DFT results

According to DFT-r2SCAN, ZrIr (Cmcm) (remark: not checked against measurements) has an open-sheet share of the Fermi surface area of 87 % and a closed hole pocket share of the Fermi surface area of 13 %.
At the ωB97M-V//ωB97X-D3(BJ) level, gaseous GaF3(py) (name: trifluoro(pyridine)gallium) shows a negative of the cation's reorganisation energy from the neutral geometry (cation fragments into a loose complex) of -0.39 eV and an energy change of the anion on relaxation from the neutral geometry of -0.40 eV.
According to HSE06 ΔSCF on r2SCAN geometries, an O atom (neighbours Zn at 1.94 Å (which has 5 O), In at 2.08 Å (6 O), In at 2.13 Å (4 O); 2.72 Å from the defect) at an O vacancy holding one H (charge -1; as H on metal; the missing O was bonded to 2 In and 2 Zn; nearest metals In at 2.1 Å, Zn at 2.2 Å, Zn at 2.3 Å, In at 2.4 Å and In at 2.8 Å) in amorphous In-Ga-Zn oxide (In:Ga:Zn = 4:2:3) (remark: not checked against measurements; a learned potential made the glass; it may ionize in a larger cell; metals trap two of the electrons, and in HSE06 such forms are almost never as stable as charge +1; without the cell's charged background, about 0.2 eV higher per unit of positive charge) has an O 1s XPS binding energy shift vs. the mean over O atoms in the defect-free film of -1.28 eV.
According to DFT-PBEsol, SrTiO3 (perovskite, 8 f.u. cell, 4 Ba in place of Sr) (one quasi-random cell, (001) film at -3% biaxial strain, space group P42mc) (remark: not checked against measurements; for one orientation of the dopants) has a min. optical phonon freq. at Γ (40 atoms/cell, no NAC) of 82 cm⁻¹ and a highest optic-mode wavenumber at the Brillouin-zone centre (cell of 40 atoms, LO–TO splitting omitted) of 833 cm⁻¹.
At the r2SCAN+rVV10 level, initially bare GaN(10-10), after adsorbing 3.0 HCl per nm² (0.99 nm² cell) (remark: from a provisional projection) shows a H-N ICOHP (avg.), added H attached to 1 N of -8.64 eV and an ICOBI_avg (H–N) for added H with 1 H–N bonds of 0.84.
According to PBE0-D3(BJ)/SMD//B3LYP-D4, the aqueous cleavage of the Si-N bond of Si(NH2)3-N(SiH3)2 (a cluster model of silicon nitride) by H3PO4 with H3O⁺ (3 further explicit waters, etchant at 1 mol/L, its parts already together, associative path) (remark: this method missed its lab check; in ωB97M-V/SMD it lies below a neighboring minimum, so is no barrier from that side) has a Gibbs free energy change from the isolated reactants to the second transition state (hydrogen transfer) at 25 °C of -95.2 kJ/mol and a Gibbs free energy change at 25 °C from the separated reactants to transition state 4 (H-transfer step) of -129.9 kJ/mol.
According to DD-PBE0, F on O's site in amorphous In-Ga oxide (In:Ga = 1:1) (at an O site originally bonded to Ga at 1.98 Å, Ga at 2.04 Å, In at 2.16 Å, In at 2.54 Å, Fermi level at the conduction band minimum, against ½F2 and ½O2) (remark: a learned potential made the glass; not checked against measurements; one site in one model) has an energy of formation for charge state +1 of -0.38 eV and an energy of formation for charge state -1 of 0.49 eV.
According to scalar-relativistic Hartree-Fock, an isolated pair of neutral Br and Re atoms (lowest electronic state found, classical scattering by the repulsive part of the potential, by centre-of-mass energy) (remark: not checked against measurements) has a momentum-transfer cross section at 100 eV of 5.05 Å², a momentum-transfer cross section at 300 eV of 3.20 Å², a momentum-transfer cross section at 1000 eV of 1.78 Å² and a momentum-transfer cross section at 3000 eV of 0.990 Å².
At the r2SCAN+rVV10//rev-vdW-DF2 level, the reaction MoF6* + H* → MoF5* + HF* on Si-terminated Mo5Si3(110) (remark: this method puts whole depositions too far uphill) shows a ΔE_r (each adsorbed species calculated separately) of 0.47 eV.
At the CCSD(T)//ωB97X-D3(BJ) level, the gas-phase dissociative ionization e⁻ + PdOCl → PdO⁺ + Cl + 2 e⁻ (remark: not checked against measurements) shows a thermodynamic threshold energy at 0 K of 11.92 eV.
At the DFT-PBEsol level, the non-polar Pbcn phase of HfO2 with 6.25% of the cations replaced by Si (cell and ions relaxed to zero stress, single Hf30Si2O64 SQS cell) (remark: not checked against measurements) shows a calculated electronic band gap (counting any defect levels) of 4.47 eV.
At the DFT-r2SCAN level, an In atom (bonded to 6 O; 3.77 Å from the defect) at an O vacancy holding one H (charge +1; as H on metal; the missing O was bonded to 2 In and 1 Ga; nearest metals In at 2.1 Å, In at 2.1 Å, Ga at 2.8 Å, Zn at 3.7 Å and Ga at 3.9 Å) in a-In–Ga–Zn–O with cation ratio In:Ga:Zn = 2:1:1 (remark: not checked against measurements; a learned potential made the glass; includes a lasting rearrangement of the glass; without the cell's charged background, about 0.2 eV higher per unit of positive charge; with the core hole its sign may differ) shows an In 1s binding energy shift without final-state effects, relative to the In average in the defect-free film of 0.21 eV and an initial-state chemical shift of the In 1s XPS binding energy from the same atom's defect-free value of 0.02 eV.
At the HSE06+rVV10 on r2SCAN+rVV10 geometries level, one Rh adatom on free-standing monolayer 1H-MoS2 with a 21.8° pentagon/heptagon tilt grain boundary (Mo-Mo bonded) (remark: the same calculation in r2SCAN+rVV10 missed its lab check) shows a binding energy at the global-minimum site with respect to the free atom, positive if bound of 4.93 eV, a saddle-point energy for permeation relative to the free atom of -3.67 eV, an energy change from an adatom on the pristine sheet to the most stable site of -2.29 eV and a saddle-point energy for permeation through the sheet, relative to an adatom on the pristine sheet of -1.03 eV.
At the DFT-HSE06 level, Vac_B in BN (F-43m) (charge -2, spin 1/2, about C3v symmetry, nucleus: B with 4 N at 1.56 to 1.57 Å, 2.86 Å from the atom with the most spin, mean of 3 alike) (remark: in a test radical the isotropic part was over 25% off the all-electron value) shows an isotropic hyperfine parameter a for ¹¹B of -2.14 MHz and an axial part b of the boron-11 hyperfine tensor (where A∥ = a + 2b) of 0.79 MHz.
According to one-shot HSE06 on r2SCAN+rVV10 orbitals and geometries, a free-standing (111) film of 5 cation layers cut from monoclinic (P21/c) Hf0.5Zr0.5O2 (Hf and Zr in alternate planes, with 2 × (O replaced by 2 F) on each face per 49 Å² cell) (remark: not checked against measurements; the k-mesh can miss a band edge) has an E_vac − E_VBM at the surface with the higher E_vac of 9.26 eV, a depth of the valence band maximum below the lower of the two surface vacuum levels of 9.21 eV, an E_EA on the high-vacuum-level side of the film of 3.65 eV, a depth of the conduction band minimum below the lower of the two surface vacuum levels of 3.60 eV and a calculated electronic band gap (counting any surface states) of 5.61 eV.
According to r2SCAN with HSE06 band edges, As_Ge in ordered Ge0.25Si0.75 (P-4m2) (ordered alloy) (remark: a further charge may be stable; this method missed its lab check) has a highest stable charge state of 1 e and a lower limit of the stable charge states of 0.00 e.